DFT results

Sn3MoO6 in P21/c / r2SCAN+rVV10 / ρ_calc: 6.26 g/cc / ΔE vs. competing phases: 21 meV/atom / cohesive energy: 5.15 eV atom⁻¹ / density of states at the Fermi level: 0.04 per eV per atom
Ti4O5 in I4/m, no. 87 / r2SCAN+U / ρ_calc: 4.74 g/cc